At the PBEsol level, a neutral native Pd interstitial (Pdᵢ) in CaLaPd₅As₂ [#123] (36-atom cell, from the pure elements) shows a ΔEf of 1.9 eV.

At the PBEsol level, a neutral Ge-on-Pd antisite (GePd) in PdGeTe [#198] (24-atom cell, from the pure elements) shows a ΔEf of 1.3 eV.